crystal	system	theory	remark	result
CH3 on the Si(100)-(2×1):Cl surface, one Cl on every dimer atom	coverage 0.85 per nm², intact	HSE06-D3//r²SCAN+rVV10	not checked against measurements; a bond of the surface opens	ΔE_ads (negative means binding) -0.87 eV
the reaction HCl* → Cl* + H* on Mo(110) precovered with 5.3 Cl per nm²	1.12 nm² cell	r²SCAN+rVV10//rev-vdW-DF2	not checked against measurements; an adsorbed state may be short-lived; the layer rearranges into a higher form than its reference, and a lower one may exist	energy of reaction with all species adsorbed separately -2.06 eV
the gas-phase dissociative ionization e⁻ + SrI → Sr + I⁺ + 2 e⁻	-	r²SCAN-D4//ωB97X-D3(BJ)	not checked against measurements; the neutral has a lower form	thermodynamic energy threshold E_thr at 0 K 13.62 eV
a-Si2N2O	reaction Si-O + HF → Si-F + H-O of one molecule with one Si-O bond, at one 1.64 Å bond picked as typical, with the attacked Si bonded to 1 O and 3 N, and the leaving O to 2 Si at an angle of 114° to the bond	PBE0-D3(BJ) on r²SCAN+rVV10 geometries	barely checked against measurements; a learned potential made the glass; probably about 0.2 eV too low, to judge by coupled cluster on molecules; the attacked bond doesn't fully break	transition state energy E_TS (referenced to the free gas and pristine glass) 1.87 eV; E_TS − E(lowest state of the molecule beside the bond) 1.89 eV
α-cristobalite SiO2(101) with 4.9 single silanols per nm²	C atom (in C4H11HfO3; bonded to 2 H, O and C; one of 2 alike) of the adsorbed product of the step O-Hf(OEt)3* + H2O → O-Hf(OH)(OEt)2* + EtOH (earlier: Hf(OEt)4 monomer binds at O-H and loses OEt as EtOH), coverage 0.61 per nm²	r²SCAN+rVV10	the product may have lower forms	bonded C–H distance 1.10 Å; bonded C–O distance 1.42 Å; C-C bond distance 1.51 Å; vertical distance above the highest heavy atom of the adsorbate-free surface 1.3 Å
gas-phase ion-pair formation e⁻ + iBu → iPr⁺ + CH2⁻ + e⁻	parent molecule: isobutyl radical	ωB97M-V//ωB97X-D3(BJ)	not checked against measurements	thermodynamic energy threshold E_thr at 0 K 10.68 eV
gas-phase dissociative electron attachment e⁻ + YCl2(NHMe) → YCl(NHMe) + Cl⁻	-	ωB97M-V//ωB97X-D3(BJ)	not checked against measurements	thermodynamic energy threshold E_thr at 0 K 1.88 eV
a free-standing (110) film of 4 cation layers cut from rutile (P42/mnm) TiO2	2×1 cell, with 1 H2O taken up on each face per 38 Å² cell	r²SCAN+rVV10	not checked against measurements	mean bond length of surface oxygen with 2 cation neighbours 1.84 Å; average Bader charge on surface O atoms bonded to 2 cations -1.08 e; mean bond length of surface oxygen with 3 cation neighbours 1.97 Å; average Bader charge on surface O atoms bonded to 3 cations -1.20 e; average bond length of surface H2O bonded to 1 metal atom 2.25 Å; average net charge from Bader analysis of surface H2O coordinated to 1 metal center 0.04 e
wurtzite GaN co-doped with Zn (12.5% of cation sites) and Hf (12.5% of cation sites)	stress-free, one quasi-random Ga36Zn6Hf6N48 cell	r²SCAN+rVV10	this method missed its lab check	high-frequency dielectric constant perpendicular to the c axis 5.79; ε_∞ parallel to c 6.04
Cu substituting for Al at the coincidence interface of Al-terminated θ-CuAl2(001) with Ti(0001)	one antisite atom per 1.08 nm², matched at 3:15 surface cells, rotated by 15°, Ti strained by 0.1% and -3.6%	RPBE	the same calculation in r2SCAN missed its lab check; an idealized interface, with no sites tried inside the Ti; the partner has distorted; the interface was relaxed in a higher electronic state; the conductor would break within itself first	Rice–Wang work-of-separation change per antisite atom with the antisite on the Ti fracture surface, negative if embrittling 0.20 eV
antiperovskite Ni3CdN	r2SCAN structure	r²SCAN + SOC	-	Sharvin conductance per unit area through the (001) plane 0.551 ×10¹⁵ S/m²; Sharvin conductance per unit area through the (110) plane 0.543 ×10¹⁵ S/m²; Sharvin conductance per unit area through the (111) plane 0.536 ×10¹⁵ S/m²
CH3CCHCCH2* dissociation to CH2CCHCCH2* + H* on the RhAl(110) surface exposing both Al and Rh	-	harmonic transition-state theory on RPBE//rev-vdW-DF2	-	base-10 logarithm of the forward reaction rate constant in s⁻¹ at 200 °C 8.8; base-10 logarithm of the forward reaction rate constant in s⁻¹ at 300 °C 9.5; base-10 logarithm of the forward reaction rate constant in s⁻¹ at 400 °C 10.0; common logarithm of the rate constant of the back reaction in s⁻¹ per site, at 300 °C and unit coverages 8.6
freestanding (001)-oriented ZrO2 thin film 6 cation layers thick, cut from the ferroelectric orthorhombic Pca2_1 phase	polar axis c, 1×2 cell, with 3 × (OH⁻ added on the positive face and H⁺ added on the negative face) per 53 Å² cell	PBEsol on r²SCAN+rVV10 geometries	not checked against measurements; sensitive to the arrangement of H	ΔE_vac (P+ surface minus P− surface) 0.49 eV
gas-phase dissociative ionization e⁻ + GaMe2(OSiH3) → GaMe2 + SiH3O⁺ (rearranged) + 2 e⁻	-	PBE0-D3(BJ)//ωB97X-D3(BJ)	not checked against measurements	thermodynamic energy threshold E_thr at 0 K 11.01 eV
GaN	Ge replacing Ga paired with H in an interstitial position, net spin 1 μB at charge +1 and 0 μB at charge 0, in a metastable form at charge +1	HISS + one-dimensional multiphonon theory with HSE06 coupling	one charge is never the lowest (negative U); the pair isn't bound at some charges; such values missed their lab check badly, and real capture can be far faster	direct multiphonon electron capture cross-section at 300 K, charge state +1 3.2e-15 cm²; hole-capture cross section of the 0 charge state at 300 K, direct multiphonon process 1.9e-17 cm²
an O vacancy in amorphous In-Ga oxide (In:Ga = 1:1)	180-atom sample no. 3, Fermi level at the conduction band minimum, against ½O2	HISS	a learned potential made the glass; not checked against measurements; the highest saddle's energy is only estimated; corrected for the glass's own relaxation	ΔE_f(min) + ΔE_m(long-range) for charge state +2 4.56 eV
SiCH2CHCH2* on Si-terminated PtSi(011) (setting with b < a < c)	-	RPBE//rev-vdW-DF2	the same calculation in rev-vdW-DF2 missed its lab check	ΔE_f (vs. CH4(g), SiH4(g), H2(g)) 2.67 eV
perovskite SrZrO3	(001) film at -1% biaxial strain, space group P21/m, pseudocubic axes a ≤ b, single domain at 0 K and fixed strain	DFT (PBEsol)	not checked against measurements	secant permittivity along the film normal between ±1 MV/cm 39.8; induced polarization along the film normal at E = 1 MV/cm 3.43 μC cm⁻²; stored energy density at an out-of-plane field of 1 MV/cm 1.71 J/cm³
Sn at the coincidence interface of Mo(001) with TiN(001)	one solute atom per 0.79 nm², matched at 8:9 surface cells, rotated by 45°, TiN strained by -0.7% and -0.7%	DFT (PBEsol)	not checked against measurements; an idealized interface, with no sites tried inside the TiN	solute binding energy at the most stable site relative to a substitutional site in bulk Mo, negative if bound -1.29 eV
single tungsten adatom on Ta(110) whose surface layer is a quarter Al	-	RPBE	the same calculation in r2SCAN+rVV10 missed its lab check on metal adatoms; the added element's arrangement is assumed	E_ads (vs. isolated atom, negative = bound) -6.054 eV
bare Mo(110) against SiOCH (modelled by methylated amorphous SiO2 with 2.8 Si-CH3 and 1.4 OH per nm²)	initial uptake of MoCl5 after the inhibitor butanal (100 Pa; a full layer wherever it stays), precursor at 10 Pa	transition-state theory on rev-vdW-DF2//r²SCAN+rVV10 (no better than guessing on published processes)	this method missed its lab check on sticking probabilities; first steps on ideal surfaces, not a film's selectivity; one patch of a glass that a learned potential made; the limits are for a further step that takes 1 s or no time; the slab may have a lower form; this approach missed its lab check on selectivity; uptake on Mo(110) is rough	lower limit of log10 of the uptake-rate ratio Mo(110)/SiOCH at 400 °C -4.7; lower limit of log10 of the uptake-rate ratio Mo(110)/SiOCH at 550 °C -6.3; upper limit of log10(R_Mo(110)/R_SiOCH) for uptake at 400 °C -1.0; upper limit of log10(R_Mo(110)/R_SiOCH) for uptake at 550 °C -0.8
F dopant at the O site of amorphous In-Zn-O with cation ratio In:Zn = 5:1	at an O site originally bonded to Zn at 1.97 Å, Zn at 2.01 Å, In at 2.16 Å, In at 2.18 Å, Fermi level at the conduction band minimum, against ½F2 and ½O2	DD-PBE0	a learned potential made the glass; not checked against measurements; one site in one model	formation energy of the defect in the +1 charge state -1.15 eV; formation energy of the defect in the -1 charge state 0.88 eV
gaseous MoOCl(NMe2)	name: chloro(dimethylamido)oxomolybdenum	r²SCAN-D4//ωB97X-D3(BJ)	not checked against measurements; a ground state's spin is unsure	vertical ionisation energy (VIE) 7.52 eV; adiabatic ionization energy 7.18 eV; vertical electron affinity EA_v 0.99 eV; electron affinity (adiabatic) 1.20 eV
zero-bias MIM junction of FE Hf0.5Zr0.5O2(001) (Pca2_1) with Al(111) on both sides	8 cation planes thick, ordered alloy, fcc Al strained to fit the film, abrupt single-domain model, polarization counted from cubic fluorite	PBEsol in Quantum ESPRESSO on r²SCAN+rVV10 geometries	not checked against measurements; the electrode is strained by up to 6.9%	electric field across the film thickness (negative when opposing the polarisation) 0.1 MV/cm